{"formula": "gas-phase dissociative ionization e⁻ + ZnMePh → ZnPh + CH3⁺ + 2 e⁻", "xc": "PBE0-D3(BJ)//ωB97X-D3(BJ)", "remark": "not checked against measurements", "thermochemical threshold E_th(0 K) [eV]": 13.04}
{"formula": "H* + MoO2Cl2* → HCl* + MoO2Cl* on Si-terminated Mo3Si(110)", "xc": "harmonic transition-state theory on rev-vdW-DF2", "remark": "this method missed its lab check on barriers", "log10 of the forward rate constant in s⁻¹ at 200 °C, per site at unit coverages": 2.1, "log10 of the forward rate constant in s⁻¹ at 300 °C, per site at unit coverages": 4.2, "log10 of the forward rate constant in s⁻¹ at 400 °C, per site at unit coverages": 5.7, "log10 of the reverse reaction rate per site in s⁻¹ at unit coverages and 300 °C": 8.7}
{"formula": "Ru(0001) with one fcc-bound H atom per top-layer Ru atom", "case": "O atom (in C2H2F3O2; bonded to C, and to 3 Ru of the surface) of reacted CF3COOH (turned into C2H2F3O2 (with H from the slab, on Ru)), at a coverage of 0.99/nm²", "xc": "r2SCAN ΔSCF on r2SCAN+rVV10 geometries", "remark": "its lab check passed, but had no case like this; other products may be lower", "O 1s core-electron binding energy (CEBE) from E_F on a scale anchored to one measured line [eV]": 531.32}
{"formula": "a-SiO2 with an OH site density of 4.1 sites/nm²", "case": "reaction O-H* + SiCl4 → O-SiCl3* + HCl, lateral cell area: 1.45 nm²", "xc": "HSE06-D3(BJ)//r2SCAN+rVV10", "remark": "r2SCAN+rVV10 missed its lab check on barriers; one patch of a glass that a learned potential made; the slab has a lower form", "energy of the transition state with respect to the separated reactants [eV]": 0.51}
{"formula": "bare W(110) facet", "case": "reaction MoCl4* → MoCl3* + Cl* (further dissociation; following MoCl5 → MoCl4* + Cl*; the grafted Mo is bonded to four W of the surface), 1.13 nm² slab cell", "xc": "r2SCAN+rVV10", "remark": "not checked against measurements", "activation barrier [eV]": 0.09}
{"formula": "the gas-phase dissociative ionization e⁻ + MoF → Mo + F⁺ + 2 e⁻", "xc": "ωB97M-V//ωB97X-D3(BJ)", "remark": "not checked against measurements", "thermochemical threshold E_th(0 K) [eV]": 22.29}
{"formula": "gaseous Sc(SH)3⁺", "case": "doublet, cation of: tris(sulfanyl)scandium", "xc": "ωB97X-D3(BJ)", "Hirshfeld atomic charge of Sc [e]": 0.81, "least positive Hirshfeld charge on one sulfanyl ligand [e]": -0.04, "most positive Hirshfeld charge on one sulfanyl ligand [e]": 0.12, "Hirshfeld spin population on the Sc atom": 0.01, "lowest Hirshfeld spin population on one sulfanyl ligand": 0.00, "highest Hirshfeld spin population on one sulfanyl ligand": 0.50}
{"formula": "OH/H-terminated Si0.5Ge0.5(100) (OH on Si and H on Ge in each dimer, alternating sides of the row)", "case": "etch step (*Ge)(*GeH)(*Si)Si(OH) + H2O(g) + H2O(g) → (*Ge)(*Si)Si(OH)2 + *GeH2 + H2O(g) (H2O breaking the Si-Ge dimer bond, with a second H2O as the proton's relay), silicon atom with starting bonds of 1.66 Å to oxygen, 2.36 Å to silicon and 2.40 and 2.46 Å to germanium, losing the 2.46 Å bond, 1.22 nm² simulation cell", "xc": "rev-vdW-DF2//r2SCAN+rVV10", "remark": "not checked against measurements; one random arrangement of the alloy", "energy of co-adsorption of both molecules prior to reaction (exothermic negative) [eV]": -1.23, "reaction energy from separated reactants to separated products [eV]": -0.95, "relative energy of the adsorbed product state (separated reactants = 0) [eV]": -1.54, "E_des of the gaseous product [eV]": 0.59}
{"formula": "Cu3Al intermetallic", "sg": "Pmmn", "case": "Cu content 0.2 at.% above stoichiometry, b axis longer than a", "xc": "r2SCAN + transition-state theory with r2SCAN vibrations", "remark": "this method missed its lab check on diffusion in compounds; leaves out a mechanism that could be faster; a lower path may exist", "diffusion activation energy Q of Al in the c direction at 300 °C (net atomic transport, not tracer) [eV]": 2.56, "log₁₀(D_c / cm² s⁻¹) for net Al transport at 100 °C (non-tracer)": -32.6, "log₁₀(D_c / cm² s⁻¹) for net Al transport at 300 °C (non-tracer)": -22.1, "log₁₀(D_c / cm² s⁻¹) for net Al transport at 400 °C (non-tracer)": -18.8, "pre-exponential factor of the net-transport (non-tracer) diffusion coefficient of Al along the c axis [cm²/s]": 2, "activation volume for net-transport (non-tracer) diffusion of Al along the c axis [atomic volumes]": 0.96}
{"formula": "reaction H2* + F* → HF* + H* on Si-terminated MnP-type RhSi(011) (axes b < a < c)", "xc": "rev-vdW-DF2", "remark": "a lower path, on which other bonds change too, may exist", "H–H distance at the transition state (breaking bond) [angstrom]": 1.10, "H-F bond length in the transition state (forming bond) [angstrom]": 1.16, "magnitude of the imaginary vibrational wavenumber at the saddle point, slab kept rigid [cm⁻¹]": 973, "transition-state net Bader charge of the adsorbate [e]": -0.78, "ΔZPE‡ (forward) [eV]": 0.02}
{"formula": "monoclinic zirconia", "sg": "P21/c", "case": "Sn at the Zr position, charge -2, atom: O with 2 Zr at 1.99 to 2.10 Å and 1 Sn at 2.17 Å, 2.2 Å from the defect", "xc": "DFT-r2SCAN", "ground-state partial charge on oxygen from Bader analysis [e]": -1.29, "change in O Bader charge relative to the perfect crystal [e]": 0.01}
{"formula": "A-type lanthanum oxide", "case": "Al at the La position, charge -1, spin 1/2, about Cs symmetry, nucleus: La with 7 O at 2.35 to 2.70 Å, 6.81 Å from the atom with the most spin", "xc": "PBEsol on HSE06 geometries", "remark": "hardly checked against measurements for such a metal; the cell is far too small for this state; the orbital term is left out, and may be large; the isotropic part lacks core polarization", "isotropic part of the ¹³⁹La hyperfine tensor [MHz]": 15.0, "b(¹³⁹La) (A∥ = a_iso + 2b) [MHz]": -0.30}